Simulation summary

crystal & space group & case & theory & remark & result \\
\hline
monoclinic MoW₃Te₈ & Pm & - & PBE+D3(BJ) & - & average DOS within approximately ±0.4 eV of the Fermi level 0.310 states/eV per atom \\
MoNi2Sn & Fm-3m & - & LDA (VWN) & - & average DOS within approximately ±0.2 eV of the Fermi level 1.304 states/eV per atom; average Fermi velocity 2.217 10⁵ m/s; spin polarisation in the vicinity of the Fermi level 20.07 %; largest local magnetic moment (spin contribution) 0.401 μ_B \\
HfPtS₂Se₂ & - & nanosheet, +1.6% in-plane biaxial strain & PBE0@PBE & doubtful & electron affinity 4.72 eV \\
SbBN2 & P-3m1 & - & DFT-HSE06 & - & calculated direct gap E_g,dir 2.795 eV \\